When orthorhombic In2BiSbO8 (Immm, no. 71) is calculated with hybrid DFT (HSE06), the theoretical direct gap E_g,dir is 1.254 eV.